Simulation summary

| Formula | Space group | Case | Theory | Remark | Result |
|---|---|---|---|---|---|
| monoclinic ZrO<sub>2</sub> | - | Si–O complex (Si<sub>Zr</sub>–O<sub>i</sub>), charge +1, spin 1/2, about C1 symmetry, nucleus: O with 1 O at 1.32 Å and 2 Zr at 2.24 to 2.55 Å, 1.32 Å from the atom with the most spin | hybrid DFT (HSE06) | - | net p spin on the atom (in its PAW sphere) 0.289 electrons |
| monoclinic HfO<sub>2</sub> | P2<sub>1</sub>/c | N–Nb complex (N<sub>O</sub>–Nb<sub>Hf</sub>), most stable configuration of each charge state | DD-r²SCAN | its two charges lie on unlike sites or axes; not checked against measurements | transition level above valence band (0/-1) 4.74 eV; pressure coefficient of the transition level's height above the valence band (0/-1) 24 meV/GPa; pressure coefficient of the transition level's depth below the conduction band (0/-1) -16 meV/GPa |
| hydroxylated α-cristobalite SiO<sub>2</sub>(101) (single silanols, 4.9 OH/nm²) | - | band of the Hf-O stretch of OH bonded to Hf (mixed with the bend of OH bonded to Hf; the lower in wavenumber of 2 such; one mode per cell) at the reacting site before the step Hf-O-H* + SiMe3(NMe2) → Hf-O-SiMe3* + HNMe2 (earlier: HfCl4 binds at O-H and loses Cl as HCl, then H2O replaces the grafted group's Cl with OH, releasing HCl (three times)), supercell cross-section 1.6 nm² | rev-vdW-DF2 | not checked against measurements; less sure, as it couples to atoms that were held | infrared intensity (per cell, field normal to the surface) 0.4 km/mol |
| amorphous Ga-Zn-O with Ga:Zn = 2:1 | - | O atom (bonded to 2 Ga and 2 Zn; to 2 Ga and 1 Zn without the defect; 3.05 Å from the defect) at interstitial H (charge -1; as a hydroxyl; nearest metals Ga at 2.5 Å, Ga at 2.5 Å, Ga at 2.6 Å, Ga at 3.0 Å and Ga at 3.1 Å) | DFT (r2SCAN) | not checked against measurements; a learned potential made the glass; metals trap two of the electrons; includes a lasting rearrangement of the glass; without the cell's charged background, about 0.2 eV higher per unit of positive charge; with the core hole its sign may differ | initial-state O 1s binding-energy shift (relative to its element's mean in the defect-free film) -0.69 eV; initial-state O 1s binding-energy shift (relative to the same atom without the defect) -0.49 eV |
| H<sub>3</sub>PO<sub>4</sub>-assisted hydrolysis of the Si–Ge bond in the SiGe cluster model Si(OH)<sub>3</sub>-GeH<sub>3</sub> in aqueous solution | - | associative pathway, 3 additional explicit waters, etchant concentration 1 mol/L | r²SCAN-D4/SMD//B3LYP-D4 | this method missed its lab check; the change with temperature is unreliable; ωB97M-V's barriers for Ge and SiGe are far above those from measured etch rates | log10 of the Eyring rate per bond in s⁻¹ (80 °C, 1 mol/L of etchant) -0.8; log10 of the Eyring rate per bond in s⁻¹ (160 °C, 1 mol/L of etchant) -0.3 |
| wurtzite GaN | P6<sub>3</sub>mc | Fe–Zn complex (Fe<sub>Ga</sub>–Zn<sub>Ga</sub>), charge -1, spin 5/2, about Cs symmetry, nucleus: Ga with 4 N at 1.94 to 1.95 Å, 3.19 Å from the atom with the most spin, mean of 2 alike, the lower in isotropic coupling's size of 2 such | DD-PBE0 on HSE06 geometries | the isotropic part lacks core polarization | isotropic ⁶⁹Ga hyperfine coupling a 6.66 MHz; axial ⁶⁹Ga hyperfine coupling b (A∥ = a + 2b) 0.89 MHz |
| bare hexagonal La<sub>2</sub>O<sub>3</sub>(0001) | - | ordered monolayer of the amine C10H6F17N (R-NH2 → RNH2*, R = 1H,1H,2H,2H-perfluorodecyl), molecular coverage 2.49 nm⁻², 1 per periodic cell | BEEF-vdW on rev-vdW-DF2 geometries | not checked against measurements | reaction energy per molecule (from the uncoated surface and the gas, negative if favourable) -1.28 eV |
| ZrB<sub>2</sub> | P6/mmm | Ti substitutional on Zr (Ti<sub>Zr</sub>) | DFT (r2SCAN) | not checked against measurements; may not be converged with the cell's size | solution energy (against bulk Ti and bulk Zr) 0.29 eV |
| a shorted capacitor of polar (Pca21) Hf0.5Zr0.5O2 (001) between Mo(110) electrodes | - | 8 cation planes thick, ordered alloy, bcc Mo strained to fit the film, single domain, polarization counted from cubic fluorite, with Ge in place of all the outermost cations at its top interface, polarized toward the top interface | RPBE on r²SCAN+rVV10 geometries | the same calculation in HSE06 missed its lab check; an interface reacted | electron barrier (interface that the polarization points away from) 1.34 eV; electron barrier (interface that the polarization points toward) 0.92 eV; hole barrier (interface that the polarization points away from) 2.78 eV; hole barrier (interface that the polarization points toward) 3.20 eV |
| 4H-SiC | - | Sc–Si complex (Sc<sub>Si</sub>–Si<sub>C</sub>), 4H polytype, charge 0, spin 1/2, on the quasi-cubic site of C and the quasi-cubic site of Si, about C3v symmetry, nucleus: C with 3 Si at 1.82 to 1.86 Å and 1 Sc at 2.07 Å, 3.22 Å from the atom with the most spin, mean of 3 alike | hybrid DFT (HSE06) | - | isotropic ¹³C hyperfine coupling a 7.41 MHz; axial ¹³C hyperfine coupling b (A∥ = a + 2b) 3.15 MHz; net spin on the atom (in its Voronoi cell) 0.029 electrons; net s spin on the atom (in its PAW sphere) 0.001 electrons; net p spin on the atom (in its PAW sphere) 0.014 electrons |
| polar Pca2_1 ZrO<sub>2</sub>(111) slab between the (0001) faces of two ruthenium electrodes shorted together | - | 6 cation planes thick, hcp Ru strained to fit the film, abrupt single-domain model, polarization counted from cubic fluorite, with 1 O added for each outermost cation at its top interface, polarized toward the top interface | RPBE on r²SCAN+rVV10 geometries | not checked against measurements; includes any change in the interface's reconstruction | energy change from the stoichiometric interface (relative to O2 at 0 K, uncorrected) -2.10 eV per O added |
| arsenic-doped CdTe (F-43m) with a dopant concentration of 2.3×10²⁰ atoms/cm³ (1.56% of the tellurium replaced) | - | periodic dopant array, charge state q = 0, cell fixed to the undoped r2SCAN+rVV10 lattice, no SOC | DFT (r2SCAN) | not checked against measurements | Fermi level below the valence band edge (undoped host with as many holes in jellium) 0.081 eV |
| amorphous indium gallium zinc oxide (In:Ga:Zn = 1:4:1 in atomic ratio) with interstitial chlorine | - | charge -1, as a chloride ion, with Cl bonded to Zn at 2.43 Å, In at 2.83 Å, In at 3.00 Å | DFT (r2SCAN) | a learned potential made the glass | highest harmonic wavenumber of the defect's atoms, with the host held 250 cm-1; Bader charge of that Cl -0.70 e |
| an O vacancy with 2 N in place of 2 O beside it near the interface of amorphous Al2O3 on amorphous InGaZnO4 | - | 0.2 Å into the amorphous InGaZnO4 from interface 1 | HISS | one site in one model; involves a charge at which two N have bonded as N2 or its anion; the defect moves or rebonds away from this site; includes a wider rearrangement of the stack; an unsure charge correction; its depth differs with its charge; the same calculation in HSE06 missed its lab check | transition level above valence band of amorphous InGaZnO4 (+6/+5) 2.19 eV; transition level above valence band of amorphous InGaZnO4 (+5/+4) 2.45 eV; transition level above valence band of amorphous InGaZnO4 (+4/+3) 2.62 eV |
| layered hexagonal ZnO doped with 8.33 cat% Cd, held flat | - | epitaxially strained to the (0001) plane of the wurtzite phase at +1% biaxial strain, single Zn<sub>44</sub>Cd<sub>4</sub>O<sub>48</sub> SQS | HSE06 on r²SCAN+rVV10 geometries | not checked against measurements | energy relative to the wurtzite film 229.9 meV per formula unit |
| the aqueous cleavage of the Sn-O bond of Sn(OH)3-OSn(OH)3 (a cluster model of SnO2) by H2O2 (keeping its O-O bond) | - | 3 further explicit waters, etchant at 1 mol/L, a path on which the metal first binds the new group | ωB97M-V/SMD//B3LYP-D4 | this method missed its lab check; includes the metal's uptake of water; the metal may hold too few waters; forms with a further bridge, which can be much lower, were left out | Gibbs energy of the second intermediate relative to the separated reactants (with the bond whole and a new group other than water on the metal, 25 °C) -79.0 kJ/mol; Gibbs energy of the third transition state relative to the separated reactants (Sn-O breaks, 25 °C) -38.5 kJ/mol; Gibbs energy of the product complex relative to the separated reactants (25 °C) -51.5 kJ/mol |
| interstitially incorporated Be in amorphous W<sub>4</sub>N | - | initial guess: largest voids, structure relaxed, mean across sites | PBEsol on r²SCAN geometries | the same calculation in r2SCAN missed its lab check; a learned potential made the glass; the glass settled further at some sites; single hops understate the barrier to diffusion | barrier of the easiest single hop 1.15 eV; solution energy at the easiest hop's saddle (against bulk Be) 0.75 eV |
| As dangling bond (backed by two Ga and one In) with O in place of the As near the interface of Al2O3 on In0.5Ga0.5As(110) | - | interface 2: lower (110) face of In<sub>0.5</sub>Ga<sub>0.5</sub>As abutting Al<sub>2</sub>O<sub>3</sub>, 1.0 Å into In<sub>0.5</sub>Ga<sub>0.5</sub>As | TASK | one site in one model; one charge is only metastable; the defect moves or rebonds away from this site; a nearby site is lower; a lower state of another sort isn't counted; includes a wider rearrangement of the stack; the same calculation in HSE06 missed its lab check | transition level above valence band of In0.5Ga0.5As (0/-1) 1.12 eV |
| boron-doped 4H-SiC (P6_3mc) containing 1.3×10²¹ cm⁻³ of substitutional B_C (2.78% of that sublattice) | - | neutral dopant in a periodic supercell, quasi-cubic site with 4 Si neighbors, undoped r2SCAN lattice parameters, 3m site symmetry, without SOC | HSE06 on r²SCAN geometries | not checked against measurements; another form is close in energy, and other methods may prefer it; unreliable, as the coarse k-mesh may polarize the carriers falsely; its carriers are neither clearly free nor bound | spin splitting of the conduction band edge (minority minus majority) 0.011 eV |
| SiH<sub>2</sub>I<sub>2</sub> on Si-terminated TaSi<sub>2</sub>(10-12) with 3.9 preadsorbed N(CH<sub>3</sub>)<sub>2</sub> per nm² | - | cell cross-section 1.53 nm^2 | RPBE//rev-vdW-DF2 | the same calculation in rev-vdW-DF2 missed its lab check on clean surfaces; an adsorbed state may be short-lived; it may split as it lands | adsorption energy (negative if bound) 0.27 eV |
| product complex of the gas-phase abstraction Pt(MeCp)(CH3)3 + F → Pt(MeCp)(CH2)(CH3)2 + HF | - | doublet spin state | r²SCAN-D4//ωB97X-D3(BJ) | not checked against measurements | enthalpy at 298 K relative to the separated reactants -200.5 kJ/mol |
| Hf | P63/mmc | Sc migration by the vacancy mechanism, on Hf's site, paired with a vacancy of Hf | RPBE on r²SCAN geometries | the same calculation in r2SCAN missed its lab check on differences between solutes | activation energy of diffusion with equilibrium vacancies 3.23 eV; activation energy of diffusion at a fixed vacancy concentration 0.99 eV |
| bare Al(111) | - | surface Al atom (bonded to 2 Al, and to 2 C and 2 Co of the adsorbate; 1.8 Å above the adsorbate-free surface's top heavy atom) beside reacted dicobalt hexacarbonyl tert-butylacetylene (rearranged), coverage 0.91 per nm² | r²SCAN+rVV10 | other products may be lower | shortest bond length Al-Al 2.55 Å; longest bond length Al-Al 2.97 Å; shortest bond length Al-C (to the adsorbate) 2.12 Å; longest bond length Al-C (to the adsorbate) 2.14 Å; shortest bond length Al-Co (to the adsorbate) 2.45 Å; longest bond length Al-Co (to the adsorbate) 2.46 Å |
| monoclinic Ga<sub>2</sub>O<sub>3</sub> | - | S–S complex (S<sub>O</sub>–S<sub>O</sub>), charge +1, spin 1/2, on the O site with 3 Ga at a mean 1.91 Å and the O site with 3 Ga at a mean 1.91 Å, about Ci symmetry, nucleus: O with 3 Ga at 1.84 to 1.93 Å, 3.15 Å from the atom with the most spin, mean of 2 alike | r²SCAN on HSE06 geometries | this charge is never the stable one; in a test radical the isotropic part was over 25% off the all-electron value | isotropic ¹⁷O hyperfine coupling a -24.4 MHz; axial ¹⁷O hyperfine coupling b (A∥ = a + 2b) -4.76 MHz |
| S adsorbed on Al-terminated Al<sub>3</sub>Ta(110) | - | lowest-energy site at a coverage of 1.4 S/nm² | r²SCAN+rVV10 on rescaled rev-vdW-DF2 geometries | the same calculation in rev-vdW-DF2 missed its lab check on pure metals | adsorption energy (S taken from gaseous H2S minus H2, negative if exothermic) -1.93 eV |
| amorphous In-Ga-O with In:Ga = 1:1 | - | O atom (of a hydroxyl; neighbours Ga at 2.15 Å (which has 5 O), In at 2.16 Å (5 O), In at 2.35 Å (6 O); H at 0.979 Å; 0.98 Å from the defect) at interstitial H (charge +1; as a hydroxyl; nearest metals Ga at 2.5 Å, In at 2.6 Å, In at 2.9 Å, Ga at 3.1 Å and Ga at 3.2 Å) | DFT (r2SCAN) | such values missed their lab check; a learned potential made the glass | quadrupole coupling C_Q of ¹⁷O -5.94 MHz; field-gradient asymmetry η 0.80 |
| cleavage of adsorbed CH<sub>3</sub>CH<sub>2</sub>OH to adsorbed CH<sub>3</sub>CH<sub>2</sub>O plus adsorbed H on Mo(110) precovered to 1.1 PhMe per nm² | - | cell cross-section 1.75 nm^2 | r²SCAN+rVV10//rev-vdW-DF2 | not checked against measurements | reaction energy (each species adsorbed separately) -1.79 eV |
| clean α-Al<sub>2</sub>O<sub>3</sub>(0001) surface | - | band of the antisymmetric Al-O stretch of O bonded to three Al and Hf (mixed with the symmetric Hf-O stretch of O bonded to three Al and Hf; Al-O stretch of O bonded to three Al and Hf; the higher in wavenumber of 2 such; one mode per cell) at the reacting site before the step HfCl3* → HfCl2* + Cl* (earlier: HfCl4 dissociates at its bond to Cl), supercell cross-section 1.4 nm² | DFT (PBEsol) | not checked against measurements; other bonds also changed, which the equation doesn't show | infrared intensity (per cell, field normal to the surface) 44 km/mol |
| fourth intermediate in the aqueous cleavage of the Si-N bond of Si(NH2)2(OH)-NHSiH3 (a cluster model of silicon nitride) by H3PO4 | - | 6 further explicit waters, etchant at 1 mol/L, associative path; at this point: adduct | ωB97M-V/SMD//B3LYP-D4 | - | Si-N Wiberg bond order (bond to the leaving group) 0.62; intrinsic atomic orbital charge on the central Si 1.74 e; intrinsic atomic orbital charge on the leaving N -1.15 e |
| Gd-substituted polar orthorhombic Hf<sub>0.75</sub>Zr<sub>0.25</sub>O<sub>2</sub> with Gd on 12.5% of cation sites and 3.12% of the O sites vacant to compensate it | - | no applied stress, random alloy modelled by one Hf<sub>21</sub>Zr<sub>7</sub>Gd<sub>4</sub>O<sub>62</sub> SQS, single-domain, axis convention: 1 the longest axis, 3 parallel to P on the fluorite-referenced branch | hybrid DFT (HSE06) | not checked against measurements | elastic constant C44 78 GPa; elastic constant C55 58 GPa; elastic constant C66 99 GPa |
| reaction C2H4* → 2 CH2* on Si-terminated PtSi(011) (axes b < a < c) precovered with 15.8 Si per nm² | - | cell cross-section 1.58 nm^2 | r²SCAN+rVV10//rev-vdW-DF2 | the same calculation in rev-vdW-DF2 missed its lab check on clean surfaces' barriers; the surface itself rearranges; the layer rearranges into a higher form than its reference, and a lower one may exist; the barrier may be too high, as the path starts above the reactants' lowest state; the search may have missed a lower arrangement of the layer | activation barrier from the adsorbed reactant 2.62 eV |
| rutile SnO2 | P42/mnm | Al on Sn's site next to Zn on Sn's site, charge -2, spin 1/2, about Cs symmetry, nucleus: Al with 6 O at 1.88 to 2.01 Å, part of the defect, 2.01 Å from the atom with the most spin | hybrid DFT (HSE06) | - | quadrupole coupling eQVzz/h of ²⁷Al -2.32 MHz; field-gradient asymmetry η 0.84; net spin on the atom (in its Voronoi cell) -0.007 electrons; net s spin on the atom (in its PAW sphere) -0.002 electrons; net p spin on the atom (in its PAW sphere) -0.004 electrons; net d spin on the atom (in its PAW sphere) -0.002 electrons |